DFT results

Within DFT (r2SCAN), indium aluminum arsenide (In₄AlAs₅) (R3m) is found to have an average electron effective mass of 0.03 m₀.
CdZn₇S₄Se₄ (P3m1) was studied in DFT (r2SCAN), where its average electron effective mass equals 0.16 m₀.
scandium silver sulfide (ScAgS₂) (C2) was studied in DFT (PBEsol) (remark: doubtful), where its average electron effective mass equals 0.73 m₀.
MgZnSi2Sb2P2 (C2) was studied in N12, where its average electron effective mass equals 0.23 m₀.
zinc aluminum oxide (Zn₂Al₂O₅) (Ima2) was studied in DFT (r2SCAN), where its average electron effective mass equals 0.33 m₀.
Within GLLB-SC, Cd₃HgS₃Se (P3m1) is found to have an average electron effective mass of 0.11 m₀.
AsAt₃ (R3̄) was studied in r2SCAN+D3(BJ) (remark: doubtful), where its average electron effective mass equals 0.31 m₀.
Within optB86b-vdW, Bi2STeSe (P2/m) (remark: doubtful: the gap is so narrow that the bands may be inverted) is found to have an average electron effective mass of 0.10 m₀.
Within TASK, BaAlInO4 (P63) is found to have an average electron effective mass of 0.51 m₀.
ScAlF6 (Fm-3m) was studied in r2SCAN+D3(BJ) (remark: doubtful), where its average electron effective mass equals 6.64 m₀.
Within DFT (r2SCAN), gold cadmium iodide (Au₂CdI₄) (I4̄2m) is found to have an average electron effective mass of 0.19 m₀.
MgCN2 (R-3m) (at 12 GPa) was studied in DFT (LDA), where its average electron effective mass equals 0.91 m₀.
Within DFT (PBEsol), LuSbO₄ (C2/m) is found to have an average electron effective mass of 0.51 m₀.
barium tin tungsten oxide (BaSnWO₆) (P312) was studied in hybrid DFT (HSE06), where its average electron effective mass equals 0.70 m₀.
Within rVV10, lithium cadmium tin telluride (Li₂CdSnTe₄) (I4̄) is found to have an average electron effective mass of 0.38 m₀.
AuGaSSe (I2₁2₁2₁) was studied in r2SCAN+SOC, where its average electron effective mass equals 0.11 m₀.
barium iron oxide (BaFe₂O₆) (P3̄1m) was studied in hybrid DFT (HSE06) (remark: not the ground state; doubtful), where its average electron effective mass equals 2.26 m₀.
Within hybrid DFT (HSE06), Ca₄TeO₃ (Pm3̄m) is found to have an average electron effective mass of 0.47 m₀.
Within r2SCAN+rVV10+SOC, SrGeBr6 (Fm-3m) is found to have an average electron effective mass of 0.36 m₀.
lithium cadmium titanium oxide (Li₂CdTiO₄) (I4̄) was studied in MS-PBEl, where its average electron effective mass equals 0.65 m₀.
Within DFT (r2SCAN), cesium potassium lithium selenide (CsKLi₂Se₂) (P4mm) is found to have an average electron effective mass of 0.32 m₀.
Within hybrid DFT (HSE06), Al₂SSe₂ (Imm2) is found to have an average electron effective mass of 0.37 m₀.
Cs4SSe (R-3m) was studied in EV93, where its average electron effective mass equals 0.37 m₀.
Within r2SCAN+D3(BJ), francium yttrium fluoride (Fr₃YF₆) (I4/m) is found to have an average electron effective mass of 0.41 m₀.